DFT results

bcc W Σ5 (310)[001] symmetrical tilt grain boundary containing Mo, occupying W lattice sites, 3.15 solutes per nm² / PBEsol + Landauer transport (remark: the same calculation in r2SCAN missed its lab check on pure metals' clean boundaries; may not be converged) / solute-induced increase in specific grain boundary resistance: -0.040 fΩ m² / specific resistance: 0.987 fΩ m² / mean electron reflection probability: 48.4 % / ballistic Landauer conductance per unit area: 0.4910 ×10¹⁵ S/m²
substitutional Ru on the Al site at the Σ5(210)[001] symmetric tilt grain boundary of CsCl-type NiAl, 1.36 solutes per nm² of boundary / r2SCAN + Landauer transport (remark: this method missed its lab check on pure metals' clean boundaries; may not be converged) / solute-induced increase in specific grain boundary resistance: 0.146 fΩ m² / specific resistance: 0.964 fΩ m² / mean electron reflection probability: 49.5 % / ballistic Landauer conductance per unit area: 0.5136 ×10¹⁵ S/m²
Co on the Si site at the Σ9 (221)[1-10] symmetric tilt GB in CaF₂-type CoSi2, 2.36 solutes per nm² of boundary / r2SCAN + Landauer transport (remark: this method missed its lab check on pure metals' clean boundaries; a lower, rearranged form isn't counted; what a magnetic solute adds depends strongly on the functional; the functionals differ on the solute's moment; may not be converged) / solute-induced increase in specific grain boundary resistance: 1.12 fΩ m² / specific resistance: 3.10 fΩ m² / mean electron reflection probability: 71.6 % / ballistic Landauer conductance per unit area: 0.2310 ×10¹⁵ S/m²
Zn at the Σ27 (115)[1-10] symmetric tilt grain boundary of fcc Cu, occupying Cu lattice sites, 3.01 solutes per nm² / PBEsol + Landauer transport (remark: the same calculation in r2SCAN missed its lab check on pure metals' clean boundaries; may depend on the cell's size; may not be converged; the boundary changed form in its last relaxation) / solute-induced increase in specific grain boundary resistance: 0.014 fΩ m² / specific resistance: 0.135 fΩ m² / mean electron reflection probability: 13.3 % / ballistic Landauer conductance per unit area: 0.9824 ×10¹⁵ S/m²